DFT results

nitrided SiO$_{2}$ on the (0001) and (000-1) faces of 4H-SiC, C atom (bonded to 1 H at 1.10 Å and 3 Si at 1.92 to 1.96 Å; bonded to the added H; 3.9 Å into the 4H-SiC from the interface at the Si face (0001) of 4H-SiC) at interstitial H (charge +1; 4.5 Å into the 4H-SiC from the interface at the Si face (0001) of 4H-SiC) in a stack; PBEsol ΔSCF on HSE06 geometries (remark: atoms' shifts narrowly missed their lab check; one small model of the interface); C 1s XPS chemical shift from the mean binding energy in the defect-free 4H-SiC interior: 1.41 eV; carbon 1s chemical shift excluding final-state screening, referred to the average photoemission line inside the defect-free SiC (4H polytype): 1.41 eV; screening contribution to the C 1s binding-energy shift, referenced to the average peak position inside the 4H-SiC without the defect: 0.00 eV
bare Ru(0001), C atom (bonded to H, 2 C and Ru; one of 3 alike) of intact adsorbed (2,4-dimethylpentadienyl)(ethylcyclopentadienyl)ruthenium, coverage 0.99 per nm²; RPBE ΔSCF on r2SCAN+rVV10 geometries (remark: not checked against measurements; partly dissociated, with a bond stretched by over 18%); core-level C 1s binding-energy shift (relative to C bonded to H, 2 C and Ru in gaseous Ru(EtCp)(dmpd), 1.43, 1.43 and 2.18 Å from its heavy neighbours, after adding the adsorbate-free surface's work function): -0.44 eV
(0001) surface of α-quartz (SiO$_{2}$) with 9.7 geminal silanol groups per nm², C atom (in C11H25HfN3; bonded to H, 2 C and Hf; one of 5 alike) of reacted HfCp(NMe2)3 (turned into C11H25HfN3 (with H2 from the slab, on O)), adsorbed at a surface density of 0.70 × 10¹⁴ per cm²; PBEsol ΔSCF on r2SCAN+rVV10 geometries (remark: not checked against measurements; other products may be lower); C 1s XPS chemical shift vs. C bonded to H, 2 C and Hf in the free HfCp(NMe2)3 molecule: 0.98 eV
pristine ($\bar{1}$11) facet of m-HfO$_{2}$, C atom (in C9H24HfN3; bonded to 3 H and C; C-C 1.53 Å; one of 2 alike) of the adsorbed product of the step Hf(NEtMe)4 → Hf(NEtMe)3* + NEtMe*, adsorbed at a surface density of 0.76 × 10¹⁴ per cm²; r2SCAN ΔSCF on r2SCAN+rVV10 geometries (remark: not checked against measurements; the product may have lower forms); shift in C 1s binding energy from that of C bonded to 3 H and another C in tetrakis(ethylmethylamino)hafnium vapour: 0.15 eV; initial-state part of the C 1s shift (relative to C bonded to 3 H and C in gaseous Hf(NEtMe)4): 0.99 eV; final-state (screening) part of the C 1s shift (relative to C bonded to 3 H and C in gaseous Hf(NEtMe)4): -0.84 eV
pristine ($\bar{1}$11) facet of m-ZrO$_{2}$, C atom (bonded to O and 2 C, and to O of the surface) of intact adsorbed acetylacetone (enol), adsorbed at a surface density of 0.75 × 10¹⁴ per cm²; HSE06 ΔSCF on r2SCAN+rVV10 geometries (remark: not checked against measurements; at best metastable, as a reacted form is lower); C 1s core-level binding energy shift ΔE$_{B}$ referenced to C bonded to O and 2 C in the free Hacac molecule (1.31, 1.38 and 1.49 Å from its heavy neighbors): 0.09 eV
clean (110) surface of molybdenum, C atom (bonded to 2 O and C, and to Mo of the surface) of intact adsorbed acetic acid, adsorbed at a surface density of 0.89 × 10¹⁴ per cm²; PBEsol ΔSCF on r2SCAN+rVV10 geometries (remark: not checked against measurements); C 1s core-level shift relative to C bonded to 2 O and one C in gas-phase AcOH after adding the work function of the adsorbate-free surface: -3.72 eV
bare, unpassivated (10$\bar{1}$0) AlN, C atom (in C4H12NSi; bonded to 3 H and N; one of 2 alike) of reacted SiMe3(NMe2) (split into C4H12NSi (on Al and N) and CH3 (on Al)), adsorbed at a surface density of 1.08 × 10¹⁴ per cm²; HSE06 ΔSCF on r2SCAN+rVV10 geometries (remark: not checked against measurements; other products may be lower); C 1s core-level shift relative to C bonded to 3 H and one N in gas-phase SiMe3(NMe2): 0.00 eV
bare C54-TiSi2(001), C atom (bonded to H and 2 O, and to Si of the surface) of intact adsorbed HCOOH, coverage 0.64 per nm²; PBEsol ΔSCF on r2SCAN+rVV10 geometries (remark: not checked against measurements; the thin slab distorts; the surface is metastable, as it has a lower form); C 1s core-level shift relative to C bonded to H and 2 O in gas-phase HCOOH, with the work function of the adsorbate-free surface added: -4.58 eV